DFT results

## amorphous HfO2 with 6.7 OH groups/nm², surface Hf atom (bonded to 5 O, and to O of the adsorbate; 3.1 Å below the adsorbate-free surface's top heavy atom) beside reacted CO2 (turned into CHO3 (with OH from the slab, on Hf)), 0.84 nm⁻² coverage
HSE06 ΔSCF on r²SCAN+rVV10 geometries results
remark: its lab check passed, but had no case like this; one small patch, and a learned potential made the glass; other products may be lower; less sure for a transition metal in a compound
binding energy offset of the hafnium 4f7/2 photoemission peak from the substrate's own peak: 0.53 eV